DFT results

| Formula | System | Method | Remark | Result |
|---|---|---|---|---|
| methylated amorphous SiO2 (a model of SiOCH), with 2.8 Si-CH3 and 1.4 OH per nm² | reaction O-H* + Ru(EtCp)2 → O-Ru(EtCp)* + EtCpH (Ru(EtCp)2 = bis(ethylcyclopentadienyl)ruthenium) at a full inhibitor layer of butanoic acid (bound by nPrCOOH + OH* → C4H7O2* + H2O; 0.7 per nm²), 1.45 nm² cell | rev-vdW-DF2//r2SCAN+rVV10 | not checked against measurements; one patch of a glass that a learned potential made; the slab may have a lower form | transition-state energy (relative to the separated reactants) 1.79 eV; activation barrier (from the adsorbed state) 2.40 eV; shift of the transition-state energy by the inhibitor (inhibited less uninhibited surface, each at its best site) 0.58 eV; reaction energy (from the separated reactants to the adsorbed products) 1.03 eV; reaction energy (from the separated reactants to the separated products) 2.51 eV |
| clean Ru(0001) | reaction C6H13S* + H2 → HexSH + H* at a full inhibitor layer of hexanethiol (bound by HexSH → C6H13S* + ½ H2; 5.7 per nm²), 1.57 nm² cell | r2SCAN+rVV10 | this method missed its lab check on layers' densities and losses; a higher saddle may lie on the way; a lower path may exist | transition-state energy (relative to the separated reactants) 0.97 eV; largest barrier from a minimum on the path itself 0.91 eV |